DFT results

## MgRh$_{7}$ (Fm-3m, cubic)
DFT (r2SCAN) results
plasma frequency: 7.21 eV
rms Fermi velocity: 5.61 ×10⁵ m/s
resistivity times mean free path: 5.67 ×10⁻¹⁶ Ω m²

## Sc$_{6}$SiP$_{2}$S$_{3}$ (C2/m, monoclinic)
DFT (r2SCAN) results
plasma frequency: 4.28 eV
rms Fermi velocity: 6.82 ×10⁵ m/s
resistivity times mean free path: 18.7 ×10⁻¹⁶ Ω m²
lowest plasma frequency: 4.07 eV
highest plasma frequency: 4.43 eV
resistivity times mean free path along best axis: 17.4 ×10⁻¹⁶ Ω m²

## CaMgZn$_{2}$Ga$_{2}$ (P-3m1, trigonal)
DFT (r2SCAN) results
plasma frequency: 5.20 eV
rms Fermi velocity: 8.21 ×10⁵ m/s
resistivity times mean free path: 15.8 ×10⁻¹⁶ Ω m²
lowest plasma frequency: 5.07 eV
highest plasma frequency: 5.26 eV
resistivity times mean free path along best axis: 15.5 ×10⁻¹⁶ Ω m²

## Rh$_{2}$AgB (R-3m, rhombohedral)
DFT (r2SCAN) results
plasma frequency: 6.29 eV
rms Fermi velocity: 6.54 ×10⁵ m/s
resistivity times mean free path: 8.59 ×10⁻¹⁶ Ω m²
lowest plasma frequency: 5.62 eV
highest plasma frequency: 6.59 eV
resistivity times mean free path along best axis: 7.35 ×10⁻¹⁶ Ω m²

## Pd$_{5}$Cd (Cmmm, orthorhombic)
DFT (r2SCAN) results
plasma frequency: 4.83 eV
rms Fermi velocity: 3.59 ×10⁵ m/s
resistivity times mean free path: 10.2 ×10⁻¹⁶ Ω m²
lowest plasma frequency: 4.12 eV
highest plasma frequency: 5.44 eV
resistivity times mean free path along best axis: 8.01 ×10⁻¹⁶ Ω m²

## VP$_{3}$ (Imm2, orthorhombic)
DFT (r2SCAN) results
plasma frequency: 0.88 eV
rms Fermi velocity: 2.73 ×10⁵ m/s
resistivity times mean free path: 196 ×10⁻¹⁶ Ω m²
lowest plasma frequency: 0.75 eV
highest plasma frequency: 0.96 eV
resistivity times mean free path along best axis: 176 ×10⁻¹⁶ Ω m²

## Ta$_{2}$NbRu (P4/mmm, tetragonal)
DFT (r2SCAN) results
plasma frequency: 5.77 eV
rms Fermi velocity: 6.98 ×10⁵ m/s
resistivity times mean free path: 10.8 ×10⁻¹⁶ Ω m²
lowest plasma frequency: 5.73 eV
highest plasma frequency: 5.78 eV
resistivity times mean free path along best axis: 10.6 ×10⁻¹⁶ Ω m²

## LaYMg$_{4}$ (F-43m, cubic)
DFT (r2SCAN) results
plasma frequency: 3.27 eV
rms Fermi velocity: 3.20 ×10⁵ m/s
resistivity times mean free path: 16.1 ×10⁻¹⁶ Ω m²

## Sr$_{2}$Pd$_{3}$GaGe$_{4}$ (P-4m2, tetragonal)
DFT (r2SCAN) results
plasma frequency: 4.81 eV
rms Fermi velocity: 6.67 ×10⁵ m/s
resistivity times mean free path: 14.7 ×10⁻¹⁶ Ω m²
lowest plasma frequency: 3.12 eV
highest plasma frequency: 5.46 eV
resistivity times mean free path along best axis: 11.7 ×10⁻¹⁶ Ω m²

## Hf2Zn3Ga (Pmm2)
DFT (r2SCAN) results
plasma frequency: 3.95 eV
rms Fermi velocity: 5.02 ×10⁵ m/s
resistivity times mean free path: 16.3 ×10⁻¹⁶ Ω m²
lowest plasma frequency: 3.43 eV
highest plasma frequency: 4.76 eV
resistivity times mean free path along best axis: 11.7 ×10⁻¹⁶ Ω m²

## L12 yttrium trialuminide
DFT (r2SCAN) results
plasma frequency: 6.06 eV
rms Fermi velocity: 10.0 ×10⁵ m/s
resistivity times mean free path: 14.2 ×10⁻¹⁶ Ω m²

## EuFe4Al8 (I4/mmm)
DFT (r2SCAN) results
plasma frequency: 3.69 eV
rms Fermi velocity: 3.69 ×10⁵ m/s
resistivity times mean free path: 16.1 ×10⁻¹⁶ Ω m²
lowest plasma frequency: 2.98 eV
highest plasma frequency: 3.99 eV
resistivity times mean free path along best axis: 14.0 ×10⁻¹⁶ Ω m²

## cubic BaPtAs
r²SCAN+rVV10 results
plasma frequency: 1.51 eV
rms Fermi velocity: 2.86 ×10⁵ m/s
resistivity times mean free path: 66.4 ×10⁻¹⁶ Ω m²

## Mg$_{3}$Pd$_{7}$As$_{4}$ (C2/m, monoclinic)
DFT (r2SCAN) results
plasma frequency: 3.34 eV
rms Fermi velocity: 4.51 ×10⁵ m/s
resistivity times mean free path: 22.0 ×10⁻¹⁶ Ω m²
lowest plasma frequency: 2.18 eV
highest plasma frequency: 4.08 eV
resistivity times mean free path along best axis: 15.3 ×10⁻¹⁶ Ω m²

## CuZrTiSe$_{4}$ (Imma, orthorhombic)
DFT (r2SCAN) results
plasma frequency: 1.53 eV
rms Fermi velocity: 2.22 ×10⁵ m/s
resistivity times mean free path: 50.9 ×10⁻¹⁶ Ω m²
lowest plasma frequency: 1.42 eV
highest plasma frequency: 1.65 eV
resistivity times mean free path along best axis: 43.8 ×10⁻¹⁶ Ω m²

## MgIr$_{4}$Sn$_{6}$ (I-42m, tetragonal)
DFT (r2SCAN) results
plasma frequency: 3.04 eV
rms Fermi velocity: 6.56 ×10⁵ m/s
resistivity times mean free path: 36.9 ×10⁻¹⁶ Ω m²
lowest plasma frequency: 1.85 eV
highest plasma frequency: 3.49 eV
resistivity times mean free path along best axis: 28.7 ×10⁻¹⁶ Ω m²

## BaCu$_{4}$As$_{2}$ (R-3m, rhombohedral)
DFT (r2SCAN) results
plasma frequency: 2.88 eV
rms Fermi velocity: 5.27 ×10⁵ m/s
resistivity times mean free path: 33.4 ×10⁻¹⁶ Ω m²
lowest plasma frequency: 2.63 eV
highest plasma frequency: 2.99 eV
resistivity times mean free path along best axis: 30.0 ×10⁻¹⁶ Ω m²

## LaRh$_{5}$P$_{2}$ (Immm, orthorhombic)
DFT (r2SCAN) results
plasma frequency: 3.61 eV
rms Fermi velocity: 3.64 ×10⁵ m/s
resistivity times mean free path: 15.4 ×10⁻¹⁶ Ω m²
lowest plasma frequency: 3.09 eV
highest plasma frequency: 4.18 eV
resistivity times mean free path along best axis: 11.4 ×10⁻¹⁶ Ω m²

## Sr8Y (I4/mmm)
DFT (r2SCAN) results
plasma frequency: 1.99 eV
rms Fermi velocity: 3.05 ×10⁵ m/s
resistivity times mean free path: 42.6 ×10⁻¹⁶ Ω m²
lowest plasma frequency: 1.69 eV
highest plasma frequency: 2.12 eV
resistivity times mean free path along best axis: 37.0 ×10⁻¹⁶ Ω m²

## ZrNb$_{2}$Ge (Cmcm, orthorhombic)
DFT (r2SCAN) results
plasma frequency: 3.95 eV
rms Fermi velocity: 4.54 ×10⁵ m/s
resistivity times mean free path: 16.0 ×10⁻¹⁶ Ω m²
lowest plasma frequency: 2.38 eV
highest plasma frequency: 4.89 eV
resistivity times mean free path along best axis: 10.3 ×10⁻¹⁶ Ω m²

## Zn$_{11}$InGa (C2/m, monoclinic)
DFT (r2SCAN) results
plasma frequency: 7.21 eV
rms Fermi velocity: 10.6 ×10⁵ m/s
resistivity times mean free path: 10.7 ×10⁻¹⁶ Ω m²
lowest plasma frequency: 6.34 eV
highest plasma frequency: 8.00 eV
resistivity times mean free path along best axis: 9.15 ×10⁻¹⁶ Ω m²

## HfVGa (I4/mmm)
DFT (r2SCAN) results
plasma frequency: 2.95 eV
rms Fermi velocity: 3.74 ×10⁵ m/s
resistivity times mean free path: 22.8 ×10⁻¹⁶ Ω m²
lowest plasma frequency: 2.80 eV
highest plasma frequency: 3.24 eV
resistivity times mean free path along best axis: 20.3 ×10⁻¹⁶ Ω m²

## MgHfGa (P63/mmc)
DFT (r2SCAN) results
plasma frequency: 3.73 eV
rms Fermi velocity: 5.76 ×10⁵ m/s
resistivity times mean free path: 21.7 ×10⁻¹⁶ Ω m²
lowest plasma frequency: 2.47 eV
highest plasma frequency: 5.44 eV
resistivity times mean free path along best axis: 11.1 ×10⁻¹⁶ Ω m²

## PdAu$_{6}$Al$_{2}$ (C2/m, monoclinic)
DFT (r2SCAN) results
plasma frequency: 6.08 eV
rms Fermi velocity: 8.84 ×10⁵ m/s
resistivity times mean free path: 12.5 ×10⁻¹⁶ Ω m²
lowest plasma frequency: 5.48 eV
highest plasma frequency: 6.40 eV
resistivity times mean free path along best axis: 11.5 ×10⁻¹⁶ Ω m²